Relaxed structures from a DFT study of an O vacancy in a stack of amorphous SiO2 between TiN(001) electrodes with 1.7 more O per nm²

They can include metastable forms and reference structures, such as a clean host or a free molecule. Learned potentials proposed many of the starting structures, and made any amorphous part.

A periodic cell (N65O91Si44Ti65), relaxed in r2SCAN:
265
Lattice="10.79 0 0 0 10.79 0 -0.142 -1.2255 29.3194" pbc="T T T"
N 3.248 2.69 0.032
N 4.917 5.165 0.02
N 2.408 6.891 0.018
Ti 4.438 7.319 0.033
N 4.008 9.33 0.025
N 8.26 10.179 0.044
N 1.56 0.2 0.091
Ti 3.637 0.56 0.078
N 5.757 1.03 0.108
Ti 7.841 1.392 0.112
N 9.94 1.859 0.089
Ti 9.589 3.958 0.077
N 0.791 4.344 0.05
Ti 2.836 4.753 0.143
N 9.048 6.034 0.135
N 6.597 7.705 0.096
N 10.703 8.519 0.118
Ti 1.208 2.282 0.185
Ti 8.657 8.118 0.201
Ti 10.298 10.603 0.212
N 3.675 0.617 2.133
Ti 5.743 1.039 2.148
N 7.816 1.467 2.143
Ti 3.321 2.691 2.14
N 5.35 3.117 2.107
N 9.469 3.943 2.139
N 2.845 4.779 2.125
Ti 4.95 5.182 2.117
N 6.992 5.597 2.109
N 0.349 6.433 2.147
N 4.487 7.256 2.121
Ti 4.049 9.333 2.137
N 6.148 9.753 2.132
Ti 1.61 0.148 2.192
Ti 9.886 1.897 2.195
N 1.195 2.28 2.153
Ti 0.733 4.391 2.179
Ti 9.053 5.986 2.181
Ti 2.427 6.904 2.154
Ti 6.537 7.654 2.17
N 8.649 8.094 2.178
Ti 10.777 8.483 2.208
N 2.005 8.921 2.157
Ti 8.211 10.189 2.189
N 10.304 10.583 2.187
Ti 7.394 3.535 2.262
Ti 3.682 0.624 4.218
Ti 2.84 4.775 4.242
N 4.91 5.19 4.249
Ti 6.966 5.618 4.244
N 1.6 0.198 4.284
N 5.734 1.031 4.263
Ti 7.804 1.427 4.289
N 9.895 1.868 4.307
Ti 1.198 2.279 4.299
N 3.256 2.694 4.252
Ti 5.303 3.117 4.301
N 7.405 3.537 4.276
Ti 9.495 3.956 4.253
N 0.765 4.364 4.284
N 9.059 6.015 4.292
Ti 0.354 6.436 4.285
N 2.414 6.857 4.271
Ti 4.486 7.263 4.266
N 6.561 7.683 4.28
Ti 8.643 8.091 4.303
N 10.73 8.49 4.29
N 4.077 9.34 4.273
Ti 6.162 9.742 4.28
N 8.224 10.157 4.29
Ti 10.296 10.56 4.289
Ti 2.001 8.922 4.355
Ti 9.887 1.879 6.342
Ti 3.222 2.679 6.347
N 10.301 -0.219 6.411
Ti 1.628 0.197 6.397
N 3.673 0.633 6.425
Ti 5.726 1.029 6.377
N 7.813 1.457 6.421
N 1.167 2.277 6.369
N 5.328 3.123 6.388
Ti 7.442 3.562 6.383
Ti 0.702 4.359 6.4
N 2.83 4.774 6.394
Ti 4.94 5.211 6.378
N 6.98 5.601 6.433
Ti 9.032 5.964 6.402
N 0.338 6.42 6.445
Ti 2.428 6.853 6.385
N 4.485 7.27 6.413
Ti 6.546 7.654 6.383
N 8.64 8.072 6.403
Ti 10.725 8.48 6.391
N 2.011 8.918 6.436
Ti 4.091 9.368 6.4
N 6.154 9.748 6.41
Ti 8.205 10.161 6.385
N 9.47 3.921 6.46
Ti 7.746 1.429 8.411
Ti 1.268 2.279 8.385
N 3.24 2.731 8.388
Ti 5.299 3.135 8.36
N 0.738 4.299 8.437
Ti 2.85 4.765 8.411
Ti 4.474 7.27 8.448
N 6.552 7.669 8.445
Ti 8.628 8.052 8.396
Ti 10.272 10.428 8.427
N 1.604 0.193 8.479
N 5.754 1.062 8.514
N 7.386 3.538 8.507
N 4.886 5.197 8.519
N 9.035 6.019 8.536
N 2.448 6.843 8.491
N 10.71 8.47 8.538
Ti 2.016 8.942 8.451
N 4.072 9.395 8.489
N 8.237 10.154 8.476
Ti 0.38 6.432 8.638
Ti 6.169 9.764 8.576
Ti 3.714 0.696 8.716
Ti 9.395 4.082 8.806
Ti 6.907 5.63 8.751
N 9.831 1.763 9.009
O 6.319 9.617 10.446
O 1.152 2.072 10.521
O 0.635 6.058 10.462
O 3.64 1.406 10.584
Si 10.426 1.443 10.584
O 6.821 5.833 10.617
O 10.488 -0.23 10.672
O 9.333 4.136 10.71
O 2.652 4.072 10.88
O 4.143 8.041 10.908
O 1.734 8.759 10.943
Si 2.605 2.428 11.249
Si 1.53 5.189 11.46
Si 5.423 8.929 11.535
Si 0.641 9.7 11.715
O 8.52 7.538 11.802
Si 2.816 7.85 11.841
Si 7.143 6.639 11.95
O 9.849 2.001 11.983
Si 9.876 3.647 12.142
O 2.455 6.323 12.17
O 0.569 4.289 12.402
O 6.078 7.753 12.414
O 1.387 0.024 12.556
O 4.905 10.068 12.561
O 10.65 8.729 12.697
O 2.493 2.261 12.876
Si 9.335 7.939 13.146
O 7.272 5.708 13.272
O 2.996 8.533 13.301
O 9.093 3.939 13.529
Si 1.998 0.958 13.718
O 9.712 6.527 13.86
Si 4.044 9.656 13.86
Si 8.594 5.353 14.122
O 8.535 8.894 14.192
O 3.243 0.165 14.395
O 0.857 1.192 14.839
O 5.003 9.02 14.977
O 8.308 5.374 15.712
Si 8.694 9.199 15.789
O 9.952 -0.558 16.018
Si 0.378 0.528 16.258
O 7.195 9.642 16.349
O 9.175 7.813 16.473
Si 5.609 9.156 16.463
Si 9.09 6.244 16.84
O 1.789 0.06 16.945
O 10.525 5.529 17.084
O 4.484 -0.702 17.231
O 10.493 1.651 17.193
O 5.606 7.706 17.211
Si 2.975 -0.552 17.881
O 2.32 8.779 18.204
O 8.354 6.201 18.273
O 1.847 6.078 18.388
Si 0.496 5.173 18.479
Si 10.5 2.166 18.721
O 0.564 3.561 18.693
Si 5.519 7.371 18.8
O 6.027 5.85 19.078
Si 2.45 7.428 19.075
O 3.265 0.376 19.198
O 8.953 2.32 19.232
O 4.019 7.287 19.369
O 6.246 8.665 19.505
O 0.423 1.028 19.637
O 6.865 0.61 19.811
O 10.406 5.682 19.756
Si 8.916 6.302 19.785
O 6.662 3.292 20.075
Si 7.67 1.996 20.195
O 8.989 7.835 20.238
Si 6.455 4.895 20.324
Si 6.346 -0.812 20.485
O 1.699 7.652 20.502
Si 3.469 0.305 20.82
O 7.922 5.473 20.779
O 2.461 5.139 20.939
O 4.834 -0.573 21.078
Si 0.493 0.288 21.086
O 10.176 9.901 21.211
O 2.012 -0.249 21.342
O 5.281 5.149 21.407
Si 8.972 8.854 21.491
Si 1.851 6.521 21.647
O 7.509 9.572 21.559
O 3.695 1.691 21.656
O 8.22 1.777 21.712
Si 3.771 5.213 21.959
O 0.065 1.405 22.175
O 0.48 6.368 22.449
O 3.226 6.65 22.575
Si 9.417 1.789 22.811
O 9.229 8.016 22.854
O 3.609 4.023 22.997
Si 3.729 2.427 23.111
O 9.595 3.316 23.318
Si 10.032 6.72 23.448
O 7.209 4.213 23.696
O 5.234 2.235 23.764
Si 8.802 4.642 23.857
O 9.111 0.691 23.991
O 2.387 2.053 23.962
Si 6.221 3.237 24.587
O -0.034 7.172 24.847
O 1.804 9.192 25.004
O 3.91 0.135 25.092
Si 1.496 2.179 25.308
Si 9.745 0.248 25.441
O 5.211 4.203 25.419
O 9.124 4.762 25.442
O 0.385 1.02 25.499
O 0.712 3.569 25.515
O 4.168 8.247 25.506
O 7.194 2.458 25.624
O 6.346 6.635 25.583
Si 3.236 9.536 25.649
Si 0.552 8.405 25.732
O 10.105 9.487 25.757
Si 10.265 4.162 26.4
Si 5.846 5.293 26.411
Si 5.32 7.6 26.416
O 2.558 1.988 26.532
O 8.654 0.63 26.597
Si 3.784 0.918 26.559
Si 7.993 2.1 26.988
O 3.248 -0.563 27.211
O 5.045 1.561 27.245
O 9.431 2.96 27.199
O 4.675 6.214 27.208
O 1.19 7.972 27.159
O 6.915 4.635 27.368
O 0.053 5.218 27.42
O 6.002 8.635 27.385
N 7.405 2.126 28.627
Ti 1.712 7.731 28.977
Ti 5.132 1.846 29.16
Ti 6.851 4.493 29.268
Ti 0.213 5.239 29.283
Ti 6.08 8.538 29.284

A periodic cell (N65O91Si44Ti65, net moment 0.2 μB), relaxed in HSE06:
265
Lattice="10.79 0 0 0 10.79 0 -0.142 -1.2255 29.3194" pbc="T T T"
N 3.243 2.682 0.049
Ti 7.009 5.782 -0.001
Ti 0.352 6.47 0.023
N 2.4 6.908 0.048
Ti 6.26 9.747 0.022
N 1.548 0.192 0.125
Ti 3.634 0.546 0.134
N 5.764 1.032 0.147
N 9.944 1.862 0.145
Ti 9.616 3.917 0.112
N 0.788 4.33 0.09
N 4.905 5.157 0.065
Ti 4.37 7.331 0.067
N 6.607 7.711 0.137
N 3.974 9.319 0.054
N 8.268 10.187 0.058
Ti 7.807 1.375 0.15
Ti 1.235 2.292 0.227
Ti 2.824 4.731 0.195
N 9.033 6.039 0.17
Ti 8.667 8.152 0.243
N 10.704 8.523 0.155
Ti 10.281 10.611 0.275
N 3.678 0.619 2.147
N 5.343 3.117 2.133
N 9.457 3.943 2.139
N 2.84 4.776 2.148
Ti 4.969 5.182 2.139
N 6.99 5.599 2.112
N 4.487 7.248 2.127
N 6.141 9.752 2.148
Ti 1.633 0.127 2.217
Ti 5.717 1.035 2.167
N 7.809 1.468 2.165
Ti 9.884 1.918 2.246
N 1.192 2.279 2.171
Ti 3.322 2.693 2.158
Ti 0.703 4.396 2.215
Ti 9.034 5.969 2.212
N 0.34 6.428 2.158
Ti 2.428 6.916 2.195
Ti 6.519 7.638 2.207
N 8.65 8.095 2.199
Ti 0.011 8.48 2.245
N 1.997 8.919 2.191
Ti 4.029 9.331 2.166
Ti 8.203 10.2 2.209
N 10.301 10.587 2.214
Ti 7.392 3.535 2.288
Ti 3.692 0.635 4.184
Ti 9.512 3.942 4.235
Ti 2.835 4.746 4.222
N 4.903 5.192 4.241
Ti 6.961 5.633 4.231
N 1.592 0.2 4.29
N 5.728 1.026 4.262
Ti 7.787 1.398 4.314
N 9.893 1.866 4.313
Ti 1.235 2.279 4.338
N 3.252 2.684 4.264
Ti 5.264 3.13 4.315
N 7.402 3.537 4.282
N 0.763 4.362 4.299
N 9.063 6.016 4.294
Ti 0.356 6.45 4.267
N 2.402 6.865 4.281
Ti 4.459 7.25 4.268
N 6.552 7.685 4.281
Ti 8.643 8.128 4.336
N 10.728 8.49 4.292
N 4.072 9.341 4.282
Ti 6.195 9.724 4.26
N 8.22 10.161 4.304
Ti 10.261 10.543 4.269
Ti 1.983 8.948 4.4
Ti 9.861 1.886 6.319
Ti 3.213 2.656 6.342
N 10.289 -0.219 6.419
Ti 1.648 0.182 6.382
N 3.676 0.644 6.418
Ti 5.742 1.041 6.376
N 7.803 1.455 6.401
N 1.155 2.276 6.366
N 5.329 3.12 6.367
Ti 7.46 3.567 6.358
Ti 0.671 4.37 6.387
N 2.827 4.768 6.392
Ti 4.96 5.195 6.354
N 6.974 5.603 6.429
Ti 9.007 5.948 6.367
N 0.337 6.42 6.44
Ti 2.445 6.878 6.353
N 4.484 7.263 6.396
Ti 6.526 7.647 6.359
N 8.636 8.067 6.384
Ti 10.737 8.477 6.377
N 2.01 8.915 6.432
Ti 4.075 9.379 6.379
N 6.157 9.747 6.4
Ti 8.187 10.156 6.375
N 9.472 3.921 6.452
Ti 1.299 2.262 8.349
Ti 5.277 3.152 8.322
Ti 7.745 1.413 8.374
N 3.252 2.735 8.383
N 0.737 4.295 8.397
Ti 2.85 4.757 8.371
N 2.452 6.84 8.444
Ti 4.478 7.228 8.398
N 6.539 7.67 8.416
Ti 8.629 8.064 8.353
Ti 2.013 8.97 8.404
Ti 10.242 10.41 8.416
N 1.603 0.194 8.459
N 5.748 1.057 8.495
N 7.397 3.542 8.469
N 4.885 5.208 8.499
N 9.038 6.013 8.503
N 10.707 8.47 8.525
N 4.074 9.398 8.452
N 8.228 10.154 8.461
Ti 0.384 6.448 8.606
Ti 6.155 9.743 8.558
Ti 3.741 0.726 8.716
Ti 6.908 5.641 8.721
Ti 9.389 4.112 8.78
N 9.822 1.755 8.979
O 0.664 6.05 10.411
O 6.288 9.603 10.416
Si 10.424 1.455 10.549
O 1.147 2.085 10.49
O 10.488 -0.218 10.648
O 3.628 1.408 10.568
O 6.837 5.842 10.579
O 9.342 4.137 10.665
O 2.656 4.073 10.874
O 4.11 8.055 10.899
O 1.709 8.759 10.956
Si 2.594 2.431 11.231
Si 1.533 5.192 11.436
Si 5.401 8.92 11.515
Si 0.622 9.711 11.708
O 8.495 7.555 11.797
Si 2.797 7.858 11.843
O 9.843 2.013 11.945
Si 7.132 6.638 11.924
Si 9.873 3.655 12.104
O 2.438 6.329 12.164
O 0.559 4.301 12.368
O 6.051 7.734 12.378
O 1.367 0.031 12.551
O 4.91 10.06 12.551
O 10.611 8.755 12.683
O 2.48 2.26 12.856
Si 9.307 7.957 13.137
O 7.26 5.706 13.245
O 2.996 8.536 13.302
O 9.085 3.954 13.484
Si 1.993 0.959 13.706
O 9.69 6.543 13.839
Si 4.046 9.66 13.848
Si 8.585 5.359 14.092
O 8.519 8.911 14.189
O 3.246 0.173 14.367
O 0.866 1.184 14.84
O 5.002 9.037 14.973
O 8.315 5.372 15.684
Si 8.689 9.207 15.784
O 9.952 -0.559 16.016
Si 0.382 0.521 16.255
O 7.193 9.652 16.346
O 9.168 7.814 16.451
Si 5.606 9.17 16.459
Si 9.094 6.244 16.812
O 1.789 0.051 16.948
O 10.53 5.538 17.057
O 4.48 -0.694 17.227
O 10.499 1.646 17.184
O 5.604 7.721 17.202
Si 2.977 -0.55 17.886
O 8.361 6.197 18.243
O 2.327 8.781 18.214
O 1.845 6.077 18.373
Si 0.493 5.175 18.454
Si 10.495 2.166 18.708
O 0.549 3.565 18.672
Si 5.518 7.376 18.786
O 6.038 5.859 19.055
Si 2.452 7.419 19.067
O 3.273 0.375 19.204
O 8.947 2.308 19.209
O 4.02 7.27 19.347
O 6.235 8.667 19.501
O 0.416 1.036 19.632
O 10.406 5.689 19.727
O 6.867 0.61 19.816
Si 8.919 6.306 19.754
O 6.669 3.296 20.046
Si 7.671 1.999 20.18
O 8.99 7.838 20.208
Si 6.464 4.898 20.294
Si 6.349 -0.815 20.483
O 1.714 7.632 20.499
O 7.928 5.474 20.746
Si 3.476 0.307 20.826
O 2.48 5.126 20.939
O 4.84 -0.574 21.077
Si 0.491 0.292 21.076
O 10.185 9.895 21.199
O 2.011 -0.235 21.335
O 5.297 5.152 21.38
Si 8.983 8.844 21.47
O 7.52 9.561 21.544
Si 1.868 6.504 21.644
O 3.717 1.676 21.684
O 8.227 1.804 21.696
Si 3.794 5.207 21.946
O 0.059 1.405 22.163
O 0.502 6.348 22.452
O 3.245 6.639 22.563
Si 9.418 1.801 22.799
O 9.244 7.99 22.821
O 3.654 4.021 22.988
Si 3.763 2.43 23.129
O 9.605 3.32 23.32
Si 10.052 6.712 23.442
O 5.26 2.243 23.793
O 7.232 4.216 23.751
Si 8.826 4.637 23.892
O 9.104 0.704 23.974
O 2.425 2.078 23.99
Si 6.239 3.239 24.631
O -0.016 7.183 24.835
O 1.836 9.179 25.034
O 3.928 0.132 25.141
Si 1.514 2.179 25.322
Si 9.758 0.259 25.411
O 0.396 1.025 25.45
O 5.224 4.205 25.456
O 9.164 4.754 25.471
O 0.734 3.565 25.56
O 6.353 6.629 25.649
O 4.192 8.245 25.55
O 7.199 2.459 25.674
Si 0.556 8.414 25.725
Si 3.259 9.531 25.686
O 10.12 9.498 25.711
Si 10.288 4.151 26.446
Si 5.842 5.287 26.462
Si 5.329 7.596 26.475
O 8.693 0.634 26.584
Si 3.78 0.907 26.607
O 2.544 1.958 26.563
Si 8.018 2.08 27.019
O 3.252 -0.577 27.246
O 9.446 2.954 27.242
O 1.15 7.981 27.174
O 5.025 1.564 27.301
O 4.672 6.209 27.257
O 6.898 4.628 27.427
O 6.003 8.623 27.448
O 0.065 5.194 27.481
N 7.438 2.071 28.652
Ti 1.672 7.744 28.964
Ti 5.093 1.854 29.205

A periodic cell (N65O91Si44Ti65, net moment 0.3 μB), relaxed in HSE06:
265
Lattice="10.79 0 0 0 10.79 0 -0.142 -1.2255 29.3194" pbc="T T T"
N 3.242 2.681 0.048
Ti 7.008 5.78 -0.001
Ti 0.351 6.47 0.023
N 2.4 6.908 0.048
Ti 6.259 9.747 0.022
N 1.548 0.192 0.125
Ti 3.634 0.547 0.133
N 5.763 1.032 0.146
Ti 7.807 1.374 0.149
N 9.943 1.861 0.145
Ti 9.615 3.916 0.113
N 0.787 4.33 0.09
N 4.905 5.157 0.064
Ti 4.37 7.331 0.067
N 6.606 7.711 0.137
N 3.974 9.318 0.054
N 8.267 10.186 0.057
Ti 1.234 2.291 0.226
Ti 2.823 4.731 0.195
N 9.033 6.039 0.169
Ti 8.666 8.152 0.243
N 10.704 8.522 0.155
Ti 10.28 10.61 0.274
N 3.678 0.619 2.146
N 5.343 3.117 2.134
N 9.457 3.943 2.139
N 2.839 4.776 2.147
Ti 4.969 5.182 2.139
N 6.99 5.599 2.111
N 4.487 7.248 2.126
N 6.141 9.752 2.148
Ti 1.633 0.127 2.216
Ti 5.717 1.035 2.167
N 7.809 1.468 2.164
Ti 9.883 1.917 2.246
N 1.192 2.279 2.169
Ti 3.322 2.692 2.156
Ti 0.703 4.396 2.214
Ti 9.034 5.969 2.212
N 0.34 6.428 2.158
Ti 2.428 6.916 2.194
Ti 6.519 7.638 2.207
N 8.65 8.095 2.199
Ti 0.011 8.48 2.244
N 1.997 8.919 2.189
Ti 4.029 9.331 2.166
Ti 8.202 10.2 2.208
N 10.301 10.587 2.214
Ti 7.393 3.535 2.288
Ti 3.692 0.635 4.182
Ti 9.512 3.942 4.234
Ti 2.836 4.746 4.22
N 4.903 5.192 4.241
Ti 6.962 5.633 4.23
N 1.592 0.2 4.29
N 5.729 1.026 4.263
Ti 7.788 1.398 4.313
N 9.894 1.866 4.312
Ti 1.235 2.279 4.338
N 3.253 2.684 4.262
Ti 5.264 3.13 4.317
N 7.403 3.537 4.281
N 0.763 4.363 4.298
N 9.063 6.016 4.293
Ti 0.356 6.451 4.267
N 2.402 6.865 4.28
Ti 4.459 7.249 4.269
N 6.553 7.685 4.281
Ti 8.643 8.128 4.336
N 10.728 8.49 4.292
N 4.072 9.341 4.282
Ti 6.196 9.724 4.259
N 8.221 10.161 4.303
Ti 10.261 10.543 4.268
Ti 1.984 8.948 4.398
Ti 9.861 1.886 6.318
Ti 3.214 2.656 6.341
N 10.289 -0.219 6.418
Ti 1.649 0.183 6.382
N 3.677 0.644 6.417
Ti 5.742 1.04 6.376
N 7.803 1.456 6.401
N 1.155 2.276 6.365
N 5.33 3.12 6.368
Ti 7.462 3.567 6.359
Ti 0.671 4.37 6.386
N 2.828 4.768 6.392
Ti 4.962 5.195 6.353
N 6.975 5.604 6.428
Ti 9.008 5.949 6.366
N 0.337 6.42 6.439
Ti 2.446 6.878 6.352
N 4.484 7.264 6.395
Ti 6.526 7.647 6.359
N 8.637 8.067 6.384
Ti 10.738 8.477 6.376
N 2.01 8.915 6.431
Ti 4.076 9.379 6.378
N 6.157 9.747 6.4
Ti 8.187 10.156 6.375
N 9.472 3.921 6.451
Ti 1.3 2.263 8.349
Ti 5.278 3.152 8.323
Ti 7.747 1.413 8.374
N 3.253 2.735 8.383
N 0.738 4.296 8.396
Ti 2.851 4.757 8.37
N 2.453 6.84 8.444
Ti 4.479 7.229 8.396
N 6.54 7.671 8.416
Ti 8.63 8.065 8.353
Ti 2.014 8.971 8.403
Ti 10.243 10.41 8.416
N 1.604 0.194 8.459
N 5.749 1.057 8.494
N 7.398 3.543 8.469
N 4.886 5.209 8.497
N 9.039 6.013 8.503
N 10.708 8.471 8.525
N 4.074 9.399 8.451
N 8.229 10.154 8.461
Ti 0.386 6.448 8.604
Ti 6.156 9.744 8.558
Ti 3.742 0.726 8.716
Ti 6.91 5.642 8.721
Ti 9.389 4.113 8.78
N 9.822 1.756 8.979
O 0.666 6.05 10.41
O 6.287 9.604 10.416
Si 10.425 1.456 10.548
O 1.148 2.086 10.489
O 10.489 -0.217 10.648
O 3.628 1.409 10.567
O 6.838 5.842 10.579
O 9.343 4.138 10.665
O 2.657 4.073 10.874
O 4.109 8.057 10.9
O 1.707 8.758 10.957
Si 2.594 2.431 11.231
Si 1.535 5.193 11.436
Si 5.4 8.922 11.515
Si 0.621 9.713 11.708
O 8.495 7.556 11.797
Si 2.796 7.859 11.844
O 9.844 2.015 11.945
Si 7.133 6.639 11.924
Si 9.874 3.656 12.104
O 2.438 6.33 12.165
O 0.56 4.302 12.368
O 6.05 7.734 12.377
O 1.369 0.032 12.55
O 4.91 10.06 12.552
O 10.61 8.759 12.686
O 2.48 2.261 12.856
Si 9.307 7.959 13.138
O 7.261 5.708 13.245
O 2.995 8.537 13.302
O 9.086 3.955 13.483
Si 1.993 0.96 13.706
O 9.69 6.545 13.839
Si 4.046 9.661 13.849
Si 8.586 5.36 14.092
O 8.516 8.911 14.189
O 3.246 0.174 14.368
O 0.865 1.184 14.839
O 5.001 9.038 14.974
O 8.316 5.374 15.685
Si 8.687 9.209 15.784
O 9.95 -0.558 16.014
Si 0.382 0.522 16.254
O 7.192 9.654 16.346
O 9.167 7.816 16.451
Si 5.606 9.171 16.459
Si 9.094 6.247 16.812
O 1.788 0.051 16.946
O 10.53 5.541 17.057
O 4.479 -0.695 17.229
O 10.499 1.646 17.185
O 5.606 7.721 17.203
Si 2.975 -0.549 17.887
O 8.36 6.201 18.244
O 2.323 8.783 18.216
O 1.846 6.078 18.374
Si 0.492 5.178 18.454
Si 10.494 2.167 18.708
O 0.548 3.567 18.671
Si 5.519 7.376 18.786
O 6.036 5.857 19.054
Si 2.452 7.421 19.068
O 3.271 0.377 19.204
O 8.946 2.31 19.209
O 4.02 7.274 19.346
O 6.237 8.666 19.502
O 0.416 1.039 19.634
O 10.406 5.691 19.728
O 6.868 0.609 19.817
Si 8.918 6.307 19.755
O 6.667 3.295 20.048
Si 7.671 1.999 20.181
O 8.989 7.838 20.212
Si 6.463 4.898 20.294
Si 6.349 -0.816 20.483
O 1.714 7.633 20.501
O 7.928 5.474 20.745
Si 3.475 0.308 20.826
O 2.481 5.127 20.941
O 4.839 -0.574 21.076
Si 0.49 0.293 21.077
O 10.183 9.898 21.198
O 2.011 -0.234 21.335
O 5.297 5.154 21.381
Si 8.982 8.846 21.471
O 7.519 9.561 21.546
Si 1.869 6.505 21.645
O 3.716 1.676 21.684
O 8.227 1.804 21.696
Si 3.795 5.208 21.948
O 0.059 1.405 22.166
O 0.503 6.349 22.452
O 3.245 6.64 22.565
Si 9.416 1.8 22.801
O 9.246 7.994 22.823
O 3.654 4.022 22.989
Si 3.762 2.43 23.13
O 9.603 3.317 23.325
Si 10.053 6.714 23.442
O 5.26 2.243 23.793
O 7.231 4.217 23.752
Si 8.825 4.636 23.895
O 9.101 0.7 23.974
O 2.424 2.079 23.99
Si 6.238 3.239 24.632
O -0.018 7.182 24.837
O 1.835 9.177 25.034
O 3.927 0.131 25.139
Si 1.512 2.178 25.321
Si 9.756 0.257 25.411
O 0.393 1.025 25.448
O 5.223 4.204 25.456
O 9.163 4.755 25.474
O 4.194 8.245 25.548
O 0.733 3.564 25.56
O 6.353 6.628 25.649
O 7.199 2.459 25.674
Si 0.556 8.413 25.726
Si 3.259 9.53 25.685
O 10.12 9.497 25.713
Si 10.287 4.15 26.447
Si 5.841 5.287 26.462
Si 5.329 7.595 26.474
O 8.692 0.633 26.585
Si 3.779 0.906 26.606
O 2.541 1.956 26.562
Si 8.017 2.079 27.02
O 3.253 -0.579 27.245
O 9.445 2.952 27.242
O 1.15 7.979 27.175
O 5.024 1.564 27.299
O 4.671 6.209 27.256
O 6.897 4.627 27.428
O 6.002 8.622 27.448
O 0.066 5.192 27.482
N 7.437 2.071 28.653
Ti 1.673 7.744 28.966
Ti 5.093 1.853 29.202
